{"compound": "Ru(EtCp)2 adsorbed on bare Ge(100), with buckled dimers (p(2×2))", "system": "intact molecule, surface coverage 0.78 nm^-2", "method": "HSE06-D3//r2SCAN+rVV10", "remark": "the same calculation in r2SCAN+rVV10 missed its lab check", "adsorption energy, negative when adsorption is favourable [eV]": -1.24}
{"compound": "AlMe2Cl adsorbed on bare anatase TiO2(101)", "system": "intact molecule, surface coverage 0.86 nm^-2", "method": "RPA@PBEsol//r2SCAN+rVV10", "remark": "not checked against measurements; counts from the monomer, though the vapour can be largely dimers", "adsorption energy, negative when adsorption is favourable [eV]": -1.81}
{"compound": "EtSH adsorbed on bare monoclinic ZrO2(-111)", "system": "intact molecule, surface coverage 0.75 nm^-2", "method": "r2SCAN+rVV10", "remark": "not checked against measurements", "adsorption energy, negative when adsorption is favourable [eV]": -1.10}
{"compound": "H2S adsorbed on bare θ-TaN(0001), ending in Ta", "system": "coverage 1.12 per nm², intact", "method": "RPBE", "remark": "the same calculation in r2SCAN+rVV10 missed its lab check; the surface is metastable, as it has a lower form; at best metastable, as a reacted form is lower in r2SCAN+rVV10", "adsorption energy, negative when adsorption is favourable [eV]": -1.03}
{"compound": "MoF5 adsorbed on Mo(111)", "method": "RPBE//rev-vdW-DF2", "remark": "the same calculation in rev-vdW-DF2 missed its lab check; some starts fell apart, so it may be short-lived", "surface binding energy of the adsorbate, E_b (negative if bound) [eV]": -3.46, "formation energy with Mo(s), HF(g) and H2(g) as reference states [eV]": -4.13}
{"compound": "H2O adsorbed on bare IrO2(110)", "system": "coverage 0.83 per nm², intact", "method": "r2SCAN+rVV10", "remark": "this method missed its lab check; the thin slab distorts", "adsorption energy, negative when adsorption is favourable [eV]": -1.93}
{"compound": "Ir(MeCp)(cod) adsorbed on Ir(111)", "system": "cod: 1,5-cyclooctadiene", "method": "r2SCAN+rVV10//rev-vdW-DF2", "remark": "the same calculation in rev-vdW-DF2 missed its lab check", "surface binding energy of the adsorbate, E_b (negative if bound) [eV]": -1.65, "formation energy with Ir(s), CH4(g) and H2(g) as reference states [eV]": 14.94}
{"compound": "acetic acid adsorbed on amorphous HfO2 with 6.7 F per nm²", "system": "coverage 0.84 per nm², intact", "method": "RPA@PBEsol//r2SCAN+rVV10", "remark": "not checked against measurements; one small patch, and a learned potential made the glass; the surface is metastable, as it has a lower form; at best metastable, as a reacted form is lower in r2SCAN+rVV10; a bond of the surface opens", "adsorption energy, negative when adsorption is favourable [eV]": -1.46}
{"compound": "phenylamine adsorbed on an unpassivated cobalt (0001) surface", "system": "intact molecule, surface coverage 1.19 nm^-2", "method": "vdW-DF2", "remark": "the same calculation in r2SCAN+rVV10 missed its lab check", "adsorption energy, negative when adsorption is favourable [eV]": -0.78}
{"compound": "MoOCl4 on the Si(100)-(2×1):H surface, one H on every dimer atom", "system": "intact molecule, surface coverage 0.85 nm^-2", "method": "r2SCAN+rVV10", "remark": "not checked against measurements; partly dissociated, with a bond stretched by over 18%; at best metastable, as a reacted form is lower in r2SCAN+rVV10; a bond of the surface opens", "adsorption energy, negative when adsorption is favourable [eV]": -1.28}
{"compound": "HF adsorbed on β-Si3N4(10-10) with 4.5 NH2 and 4.5 NH per nm²", "system": "coverage 0.76 per nm², intact", "method": "CCSD(T)-corrected RPA+rSE//r2SCAN+rVV10", "remark": "not checked against measurements", "adsorption energy, negative when adsorption is favourable [eV]": -0.69}
{"compound": "atomic F adsorbed on bare InP(110)", "system": "coverage 0.68 per nm²", "method": "r2SCAN+rVV10", "remark": "this method missed its lab check", "adsorption energy, negative when adsorption is favourable [eV]": -3.37, "adsorption energy using one-half the total energy of free F2 as the zero [eV]": -2.51}
{"compound": "PhSH adsorbed on Si0.5Ge0.5(100)-(2×1), with one H on each dimer atom", "system": "coverage 0.82 per nm², intact", "method": "r2SCAN+rVV10", "remark": "not checked against measurements; one random arrangement of the alloy", "adsorption energy, negative when adsorption is favourable [eV]": -0.42}
{"compound": "Br adatom on clean Cu(111)", "system": "coverage of 1.14 × 10¹⁴ cm⁻²", "method": "vdW-DF2", "remark": "the same calculation in r2SCAN+rVV10 missed its lab check", "adsorption energy, negative when adsorption is favourable [eV]": -2.62, "adsorption energy using one-half the total energy of free Br2 as the zero [eV]": -1.57}
{"compound": "F_ad on the Si/Ti-terminated (0001) facet of Ti5Si3", "method": "r2SCAN+rVV10//rev-vdW-DF2", "remark": "the same calculation in rev-vdW-DF2 missed its lab check; run without spin, with rev-vdW-DF2's change with spin added; the program warned about an electronic state", "surface binding energy of the adsorbate, E_b (negative if bound) [eV]": -6.45, "formation energy relative to HF(g) and H2(g) [eV]": -2.78}
{"compound": "SiCl4(ads) on a-Ta2O5, OH site density 4.7 /nm²", "system": "intact molecule, surface coverage 0.79 nm^-2", "method": "HSE06-D3//r2SCAN+rVV10", "remark": "not checked against measurements; one small patch, and a learned potential made the glass; the surface is metastable, as it has a lower form; at best metastable, as a reacted form is lower in r2SCAN+rVV10", "adsorption energy, negative when adsorption is favourable [eV]": -0.87}
{"compound": "H2S adsorbate on a clean NiAl(110) substrate", "system": "intact molecule, surface coverage 1.08 nm^-2", "method": "rev-vdW-DF2", "remark": "the same calculation in r2SCAN+rVV10 missed its lab check", "adsorption energy, negative when adsorption is favourable [eV]": -0.39}
{"compound": "(benzene)(1,3-cyclohexadiene)ruthenium adsorbed on amorphous SiO2 with 4.1 Si-CH3 per nm²", "system": "intact molecule, surface coverage 0.69 nm^-2", "method": "HSE06-D3//r2SCAN+rVV10", "remark": "not checked against measurements; one small patch, and a learned potential made the glass", "adsorption energy, negative when adsorption is favourable [eV]": -0.68}
{"compound": "HfCl4 adsorbate on a clean RuAl(110) substrate", "system": "intact molecule, surface coverage 1.00 nm^-2", "method": "rev-vdW-DF2", "remark": "the same calculation in r2SCAN+rVV10 missed its lab check; at best metastable, as a reacted form is lower in r2SCAN+rVV10", "adsorption energy, negative when adsorption is favourable [eV]": -2.21}
{"compound": "hexafluoroacetylacetone (enol) adsorbed on diamond(100)-(2×1), with one H on each dimer atom", "system": "coverage 0.99 per nm², intact", "method": "RPBE-D3//r2SCAN+rVV10", "remark": "not checked against measurements", "adsorption energy, negative when adsorption is favourable [eV]": -0.39}
{"compound": "RuO2 adsorbed on Ru(0001) with a precoverage of 3.9 CO nm⁻²", "system": "surface cell area 1.02 nm²", "method": "rev-vdW-DF2", "remark": "this method missed its lab check on clean surfaces", "surface binding energy of the adsorbate, E_b (negative if bound) [eV]": -4.81, "adsorption energy penalty vs. the clean surface (positive = weaker binding) [eV]": 0.22}
{"compound": "atomic F adsorbed on bare GaP(110)", "system": "coverage 0.80 per nm²", "method": "rev-vdW-DF2//r2SCAN+rVV10", "remark": "the same calculation in r2SCAN+rVV10 missed its lab check", "adsorption energy, negative when adsorption is favourable [eV]": -3.77, "adsorption energy using one-half the total energy of free F2 as the zero [eV]": -2.59}
{"compound": "NH2 adsorbed on fluorinated β-Ga2O3(010), with 2.9 terminal F and 8.7 bridging F per nm²", "system": "coverage 0.73 per nm², intact", "method": "HSE06-D3//r2SCAN+rVV10", "remark": "not checked against measurements; the surface is metastable, as it has a lower form", "adsorption energy, negative when adsorption is favourable [eV]": -1.73}
{"compound": "adsorbed TiI4 on N/Ti-terminated TiN(100)", "method": "rev-vdW-DF2", "remark": "this method missed its lab check; an adsorbed state has a lower form, perhaps behind a barrier", "surface binding energy of the adsorbate, E_b (negative if bound) [eV]": -1.92, "formation energy with Ti(s), HI(g) and H2(g) as reference states [eV]": -6.41}
{"compound": "SiI4 adsorbed at the fluorinated (0001) face of α-Al2O3, 15.3 bridging F per square nanometre", "system": "intact molecule, surface coverage 0.73 nm^-2", "method": "ωB97M-V//r2SCAN+rVV10", "remark": "not checked against measurements", "adsorption energy, negative when adsorption is favourable [eV]": -0.49}
{"compound": "Al(iPr-amd)(C2H5)2 adsorbed on Al-terminated θ-CuAl2(001)", "system": "iPr-amd: N,N'-diisopropylacetamidinate", "method": "optB88-vdW//rev-vdW-DF2", "remark": "the same calculation in rev-vdW-DF2 missed its lab check", "surface binding energy of the adsorbate, E_b (negative if bound) [eV]": -1.19, "formation energy relative to Al(s), CH4(g), NH3(g) and H2(g) [eV]": 6.67}
{"compound": "SiMe3F adsorbed on bare C54-TiSi2(001)", "system": "intact molecule, surface coverage 0.64 nm^-2", "method": "optB88-vdW", "remark": "not checked against measurements; the thin slab distorts; the surface is metastable, as it has a lower form; at best metastable, as a reacted form is lower in r2SCAN+rVV10", "adsorption energy, negative when adsorption is favourable [eV]": -0.98}
{"compound": "CH3CH2CH2CH3 adsorbate on Rh(211)", "method": "rev-vdW-DF2", "remark": "this method missed its lab check", "surface binding energy of the adsorbate, E_b (negative if bound) [eV]": -0.65, "formation energy relative to CH4(g) and H2(g) [eV]": 1.30}
{"compound": "ZnMe2 adsorbed on hydroxylated bixbyite In2O3(111), with 3.4 bridging OH per nm²", "system": "intact molecule, surface coverage 0.56 nm^-2", "method": "r2SCAN+rVV10", "remark": "not checked against measurements; at best metastable, as a reacted form is lower in r2SCAN+rVV10", "adsorption energy, negative when adsorption is favourable [eV]": -1.06}
{"compound": "Cl2 on hydroxylated hexagonal La2O3(0001) at 10.0 OH nm⁻²", "system": "intact molecule, surface coverage 0.83 nm^-2", "method": "r2SCAN+rVV10", "remark": "not checked against measurements; one of several forms of this termination; the surface is metastable, as it has a lower form; at best metastable, as a reacted form is lower in r2SCAN+rVV10; a bond of the surface opens", "adsorption energy, negative when adsorption is favourable [eV]": -0.87}
{"compound": "cyclo-CH(CH3)CH2CH2CH2CH2/Al3Sc(111) (Al/Sc termination)", "method": "optB88-vdW//rev-vdW-DF2", "remark": "the same calculation in rev-vdW-DF2 missed its lab check", "surface binding energy of the adsorbate, E_b (negative if bound) [eV]": -0.64, "formation energy relative to CH4(g) and H2(g) [eV]": 3.38}
{"compound": "2,2,6,6-tetramethyl-3,5-heptanedione (enol) adsorbed on 4H-SiC(0001), with one OH on each top Si atom", "system": "intact molecule, surface coverage 0.56 nm^-2", "method": "r2SCAN+rVV10", "remark": "not checked against measurements; an idealized termination", "adsorption energy, negative when adsorption is favourable [eV]": -0.77}